DFT results

1. NaSr3IrO6 (R-3c), (10-11) surface plane: r2SCAN specific surface energy 1.2 J m-2
2. CaCo2P2 (I4/mmm), (102) surface plane: r2SCAN specific surface energy 1.3 J m-2
3. MoCoB2 (Pnma), (210) surface plane: r2SCAN specific surface energy 2.5 J m-2
4. β-Ge3N4 (P63/m), (11-20) surface: r2SCAN specific surface energy 1.6 J m-2
5. Mn5As4 (Cmc21), (110) surface plane: r2SCAN specific surface energy 0.9 J m-2
6. ScRu2Al (P4/mmm), (102) surface plane: r2SCAN specific surface energy 2.1 J m-2
7. K2TiTeS2 (Cmcm), (001) surface plane: r2SCAN+rVV10 specific surface energy 0.3 J m-2
8. YB4 (P4/mbm), (201) surface plane: r2SCAN specific surface energy 2.1 J m-2
9. CaPbTe2 (P4/mmm), (001) surface plane: r2SCAN specific surface energy 0.3 J m-2
10. Th2Ru2Pb (Cmmm), (010) surface: r2SCAN+rVV10 specific surface energy 1.1 J m-2
11. LaSeS (P21/c), (11-1) surface plane: r2SCAN+rVV10 specific surface energy 0.8 J m-2
12. LiSrCd4 (P6/mmm), (11-24) surface plane: r2SCAN specific surface energy 0.7 J m-2
13. SrCaF4 (Cmc21), (061) surface: r2SCAN+rVV10 specific surface energy 0.6 J m-2
14. AgMg2InSe4 (Pmn21), (100) surface plane: r2SCAN+rVV10 specific surface energy 0.5 J m-2
15. Dy2Cr2Fe12Al3 (R-3m), (01-11) surface plane: r2SCAN specific surface energy 1.9 J m-2
16. OsSbS (P21/c), (11-1) surface plane: r2SCAN+rVV10 specific surface energy 1.5 J m-2
17. BaNdAlO4 (I4mm), (107) surface plane: r2SCAN (remark: may be polar) specific surface energy 1.3 J m-2
18. CaAg6Ge2 (P-3m1), (0001) surface plane: r2SCAN+rVV10 specific surface energy 1.1 J m-2
19. ScNiIrSi3 (I4/mmm), (112) surface plane, no spin: r2SCAN specific surface energy 1.6 J m-2
20. MoO(PO4) (P4/n), (001) surface: r2SCAN+rVV10 specific surface energy 0.4 J m-2
21. PbHfS3 (Pnma), (001) surface plane: r2SCAN+rVV10 specific surface energy 0.3 J m-2
22. Sr2MgGe2O7 (P-421m), (111) surface: r2SCAN+rVV10 specific surface energy 1.2 J m-2
23. Zr3Al2O (P4132), (100) surface plane: r2SCAN specific surface energy 1.9 J m-2
24. Sr2Ru3O10 (C2), (100) surface: r2SCAN specific surface energy 0.4 J m-2
25. Sr3Al2As4 (C2/c), (101) surface plane: r2SCAN+rVV10 specific surface energy 0.7 J m-2
26. KLiZnS2 (I-4m2), (001) surface: r2SCAN+rVV10 specific surface energy 0.4 J m-2
27. AgCuZnSnSe4 (I-4), (100) surface plane: r2SCAN+rVV10 specific surface energy 0.7 J m-2
28. CuMg2InS4 (I-42m), (110) surface: r2SCAN+rVV10 specific surface energy 0.7 J m-2
29. Cd2Sn2SbAs3 (C2), (20-1) surface: r2SCAN+rVV10 specific surface energy 0.7 J m-2
30. Sc5MgIn3 (P63/mcm), (11-22) surface: r2SCAN specific surface energy 1.3 J m-2
31. Sc3Hf2Sb3 (P63/mcm), (0001) surface plane: r2SCAN specific surface energy 1.3 J m-2
32. ZnAl2 (P-3m1), (01-11) surface plane: r2SCAN specific surface energy 0.8 J m-2